Simulation summary

| Crystal | Symmetry | Method | Remark | ΔH_mix relative to ZnSe (F-43m) and CdSe (F-43m) [meV/atom] |
|---|---|---|---|---|
| ZnCdSe2 | P-4m2 | HSE06 | doubtful: it includes the strain energy of another functional's geometry | 13.53 |